{"formula": "reaction Ru(chd)(CO)3* → Ru(chd)(CO)2* + CO* on Ru(10-15) precovered with 5.9 O per nm²", "case": "1.69 nm² cell, chd: 1,3-cyclohexadiene", "xc": "harmonic transition-state theory on r2SCAN+rVV10//rev-vdW-DF2", "remark": "the same calculation in rev-vdW-DF2 missed its lab check on clean surfaces' barriers; the layer rearranges into a higher form than its reference, and a lower one may exist; the search may have missed a lower arrangement of the layer; may be too fast, as any rise to the separated fragments isn't counted", "log10 of the reactive sticking coefficient at 300 °C, neglecting site blocking by the layer": 0.0}
{"formula": "reaction MoH2Cp2* → MoH2(cyclo[CCHCHCHCH])(Cp)* + H* on Mo(321) precovered with 10.8 H per nm²", "case": "simulation cell of 1.67 nm² in the surface plane", "xc": "harmonic transition-state theory on rev-vdW-DF2", "remark": "this method missed its lab check on clean surfaces' barriers; may be too fast, as any rise to the separated fragments isn't counted", "log10 of the reactive sticking coefficient at 300 °C, neglecting site blocking by the layer": 0.0}